Calculated properties

compound & space group & case & functional & remark & result \\
\hline
GeSe(100) (Pnma) on top of Ba3P4(010) (Fdd2) & - & - & r2SCAN+rVV10 with HSE06 band edges & - & valence band offset (GeSe relative to Ba3P4) -0.307 eV; conduction band offset (GeSe relative to Ba3P4) -0.0455 eV \\
RbH(100) (Fm-3m) with a Sr2TiO4(001) (I4/mmm) overlayer & - & - & r2SCAN+rVV10 & - & interfacial work of separation 0.296 J m-2; shortest film–substrate distance 2.77 Å; interfacial dipole shift 0.414 eV \\
R-3 Mo3Te4(11-20) on P-4m2 AlInP2(100) [zincblende (110)] & - & - & r2SCAN+rVV10 & - & shortest film–substrate distance 2.46 Å; interfacial dipole shift 0.275 eV \\
PtTe2/monolayer TiS3 & - & - & r2SCAN+rVV10 & - & rigid work of separation 0.317 J m-2; interfacial separation d_int 3.39 Å; contact work function 4.38 eV; ΔE_vac on adding the sheet 0.634 eV \\
HfO2(111) (Fm-3m) with a K2PtCl6(111) (Fm-3m) overlayer & - & - & r2SCAN+rVV10 & - & interfacial work of separation 0.403 J m-2; shortest film–substrate distance 3.03 Å; interfacial dipole shift -0.764 eV \\
CaBe2As2 & P-3m1 & - & r2SCAN meta-GGA & - & volume per atom 17.6 A^3/atom \\
NiMnSb(100) (F-43m) with an In(001) (I4/mmm) overlayer & - & - & r2SCAN+rVV10 & - & interfacial work of separation 2.42 J m-2; shortest film–substrate distance 2.49 Å; CPD 0.194 eV \\
Sr3BiN(110) (Pm-3m) with a BaAg2(112) (Imma) overlayer & - & - & r2SCAN+rVV10 & - & shortest film–substrate distance 2.23 Å; interfacial dipole shift 1.38 eV \\
CuAlO2(11-20) (P6_3/mmc) with a TiO(001) (C2/m) overlayer & - & - & r2SCAN+rVV10 & - & shortest film–substrate distance 1.85 Å; interfacial dipole shift -0.447 eV \\
Au(111) on SrMoO4(112) & - & - & r2SCAN+rVV10 & - & equilibrium interface separation d_eq 1.93 Å \\
BaSnO3(100) (Pm-3m) on top of CdSe(110) (F-43m) & - & - & r2SCAN+rVV10 with HSE06 band edges & - & valence band offset (BaSnO3 relative to CdSe) -1.97 eV; conduction band offset (BaSnO3 relative to CdSe) -0.777 eV \\
ordered In0.75Al0.25N & Cm & - & HSE06 hybrid DFT & - & N_v*K* (electrons, HSE06) 0.9; smallest principal electron effective mass (HSE06) 0.14 m0; HSE06 electron effective mass along the heaviest direction 0.16 m0; assured electron complexity factor (HSE06) 0.9; assured electron density-of-states effective mass (HSE06) 0.14 m0; HSE06 minimum same-k energy spacing from the lowest conduction band to the next near the conduction band minimum (up to 5 eV) 3.10 eV \\
MgPdF6(01-12) (R-3) on top of LaAlO3(10-11) (R-3c), fit 2 & - & - & r2SCAN+rVV10 with HSE06 band edges & - & valence band offset (MgPdF6 relative to LaAlO3) -1.65 eV; conduction band offset (MgPdF6 relative to LaAlO3) -2.66 eV \\
BaSe3(001) (P-42_1m) with a TiSi2(010) (Cmcm) overlayer, fit 2 & - & - & r2SCAN+rVV10 & this method failed a lab check: work of separation & interfacial work of separation 2.02 J m-2 \\
ZrNBr/MoSi2N4 bilayer & - & - & r2SCAN+rVV10 with HSE06 band edges & - & conduction band offset (ZrNBr relative to MoSi2N4) -0.869 eV \\
CoSi(100) (P2_13) with a Bi4Se3(0001) (R-3m) overlayer & - & - & r2SCAN+rVV10 & - & interfacial work of separation 1.01 J m-2; shortest film–substrate distance 2.55 Å; CPD -0.173 eV \\
Ba3As2O8(0001) (R-3m) with a SrS(100) (Fm-3m) overlayer & - & - & r2SCAN+rVV10 & - & interfacial work of separation 0.392 J m-2; shortest film–substrate distance 2.75 Å; interfacial dipole shift 1.40 eV \\
MoS2(0001) (P6_3/mmc) on top of AlGaN2(100) (Pmc2_1) [wurtzite (11-20)] & - & - & r2SCAN+rVV10 with HSE06 band edges & - & valence band offset (MoS2 relative to AlGaN2) 1.19 eV; conduction band offset (MoS2 relative to AlGaN2) -1.75 eV \\
GaAs0.6875Sb0.3125/Al0.3125Ga0.6875As0.6875Sb0.3125 interface on GaAs(001) & - & - & HSE06 with spin–orbit coupling & - & conduction band offset (Al0.3125Ga0.6875As0.6875Sb0.3125 relative to GaAs0.6875Sb0.3125) 0.245 eV; valence band offset (GaAs0.6875Sb0.3125 relative to Al0.3125Ga0.6875As0.6875Sb0.3125) 0.146 eV; theoretical energy gap of GaAs0.6875Sb0.3125 0.909 eV; theoretical energy gap of Al0.3125Ga0.6875As0.6875Sb0.3125 1.30 eV \\
Sc2MgGa2 & P4/mbm & (201) surface & r2SCAN meta-GGA & - & surface energy 1.24 J m-2 \\
YGe on Si(111) & - & - & r2SCAN meta-GGA & - & interface energy 0.660 J m-2 \\
P4bm Ba2TiSi2O8(110) on I-42d AgAlS2(110) & - & - & r2SCAN+rVV10 & - & interfacial work of separation 0.949 J m-2; shortest film–substrate distance 1.73 Å; interfacial dipole shift -1.50 eV \\
Ba2NF(10-14) (R-3m) with a V8N(100) (P4_2/mnm) overlayer & - & - & r2SCAN+rVV10 & - & shortest film–substrate distance 1.79 Å; interfacial dipole shift 3.84 eV \\
Fm-3m Au(111) on R3m InSe(0001) & - & - & r2SCAN+rVV10 & - & shortest film–substrate distance 2.73 Å; interfacial dipole shift 0.692 eV \\
Hf3SnO8 & P2 & (10-1) surface & r2SCAN meta-GGA & - & surface energy 2.16 J m-2 \\
PdS2(001) (Pbca) with a NdGa2(10-11) (P6/mmm) overlayer & - & - & r2SCAN+rVV10 & - & shortest film–substrate distance 2.24 Å; interfacial dipole shift -0.957 eV \\
ZnTe(100) (F-43m) with a BiOF(001) (P4/nmm) overlayer & - & - & r2SCAN+rVV10 & - & interfacial work of separation 0.462 J m-2; shortest film–substrate distance 2.04 Å; interfacial dipole shift -0.705 eV \\
R-3m MgAl2Se4(0001) on P42/m La2Pd2O5(100) & - & - & r2SCAN+rVV10 with HSE06 band edges & - & valence band offset (MgAl2Se4 relative to La2Pd2O5) 0.140 eV; conduction band offset (MgAl2Se4 relative to La2Pd2O5) -0.763 eV \\
RbLaS2(0001) (R-3m) with a CuAl(001) (C2/m) overlayer, fit 2 & - & - & r2SCAN+rVV10 & - & shortest film–substrate distance 3.20 Å; interfacial dipole shift 2.01 eV \\
In0.5625Al0.4375As0.4375Sb0.5625/Al0.0625Ga0.9375Sb interface on GaSb(001) & - & - & HSE06 with spin–orbit coupling & - & conduction band offset (Al0.0625Ga0.9375Sb relative to In0.5625Al0.4375As0.4375Sb0.5625) 0.106 eV; valence band offset (In0.5625Al0.4375As0.4375Sb0.5625 relative to Al0.0625Ga0.9375Sb) -0.340 eV; theoretical energy gap of In0.5625Al0.4375As0.4375Sb0.5625 0.874 eV; theoretical energy gap of Al0.0625Ga0.9375Sb 0.640 eV \\
GeTe(110) (Fm-3m) on top of B2O3(01-11) (P3_121) & - & - & r2SCAN+rVV10 with HSE06 band edges & - & valence band offset (GeTe relative to B2O3) 5.11 eV; conduction band offset (GeTe relative to B2O3) -3.12 eV \\
MoS2(0001) (P6_3/mmc) with a Cr(111) (Im-3m) overlayer & - & - & r2SCAN+rVV10 & this method failed a lab check: work of separation & interfacial work of separation 1.38 J m-2 \\